Compound & Space group & System & Functional & Remark & ΔE$_f$ [eV/atom] & observed \\
\hline
Al$_2$LuYO$_6$ & P$\bar{3}$m1 & - & RPBE & doubtful: it includes the strain energy of another functional's geometry & -3.1 & - \\
ZrPbO$_3$ & P4mm & - & SevenNet-0 (machine-learned potential) & - & -2.5 & - \\
AgCoSb$_4$ & P2$_1$/c & - & SevenNet-l3i5 (machine-learned potential) & - & -0.1 & - \\
ordered Ta$_{0.25}$Nb$_{0.75}$S$_2$ & Cmmm & - & r2SCAN & - & -1.1 & - \\
Cu$_2$Ni & Fm$\bar{3}$m & - & AM05 & - & 0.6 & - \\
PbSn$_3$Te$_4$ & Pm$\bar{3}$m & - & rSCAN & - & -0.3 & - \\
ordered Mg$_{0.2}$Hg$_{0.8}$O & R3m & - & MACE-MPA-0 (machine-learned potential) & - & -0.8 & - \\
PbAu$_4$SiP$_4$ & Amm2 & - & PBE & - & 0.0 & - \\
ordered PbGe$_{0.5}$Sn$_{0.5}$ & Pmm2 & - & PBE & - & 0.2 & - \\
Ta3NiSi4 & Pm & - & PET-OMat-S (machine-learned potential) & - & -0.3 & - \\
MoTaSe$_4$ & P$\bar{6}$m2 & - & rev-vdW-DF2 & - & -0.7 & - \\
WTiS$_3$Se & P3m1 & - & optB88-vdW & - & -1.1 & - \\
Bi$_2$Mg$_2$Ca & P$\bar{3}$m1 & - & PBE+D3(BJ) & - & -0.6 & - \\
Ge$_6$SSe$_3$Te$_2$ & C2/m & - & PBEsol & - & -0.2 & - \\
Hg$_3$S$_2$Te & P3m1 & - & LDA & - & -0.2 & - \\
CuNi$_3$ & R$\bar{3}$m & - & BLYP & doubtful: it includes the strain energy of another functional's geometry & 0.0 & - \\
PbZnLa$_2$O$_6$ & P4/mmm & - & PBEsol & - & -2.1 & - \\
HfNbO4 & P2_1/c, No. 14 & - & LDA & doubtful: it includes the strain energy of another functional's geometry & -3.4 & - \\
Ga$_2$In$_4$P$_3$As$_3$ & Cm & - & PET-OMAD-S (machine-learned potential) & - & -0.2 & - \\
CTe$_3$O & Cm & - & r2SCAN+rVV10 & doubtful: it includes the strain energy of another functional's geometry & 0.5 & - \\
Sn$_2$Co$_3$Ag$_3$ & R3m & spin-polarized, FM & LDA & doubtful: it includes the strain energy of another functional's geometry & 0.2 & - \\
ordered W$_{0.25}$Mo$_{0.75}$S$_2$ & P6$_3$/mmc & - & rev-vdW-DF2 & - & -1.1 & - \\
Sc$_2$Ge$_2$Te$_5$ & P$\bar{3}$m1 & - & LDA & doubtful: it includes the strain energy of another functional's geometry & -0.7 & - \\
ScVNb2O8 & C222 & - & r2SCAN & - & -3.1 & - \\
Ga$_2$PBr & P4/mmm & - & PBE & - & 0.1 & - \\
AlInHg & F$\bar{4}$3m & - & SevenNet-0 (machine-learned potential) & - & 0.1 & - \\
Zn2STe & P3m1 & P3m1 order with 38% unlike pairs & PET-MAD-S 1.6 (machine-learned potential) & - & -0.7 & - \\
NiCoSi$_2$ & Pmn2$_1$ & - & revTPSS & doubtful: it includes the strain energy of another functional's geometry & -0.6 & - \\
SnCN$_2$ & Ima2 & - & PBE & doubtful: it includes the strain energy of another functional's geometry & 0.9 & - \\
InCuAu$_2$ & P3m1 & - & PBEsol & - & 0.1 & - \\
SiO$_2$ & I4$_1$/amd & - & revPBE & - & -2.4 & SiO2 (alpha, P3121): formation enthalpy = -910.94 kJ/mol, or -3.1471 eV/atom (298 K) \\
ScBi2AlO6 & R3 & - & PBEsol & - & -2.1 & - \\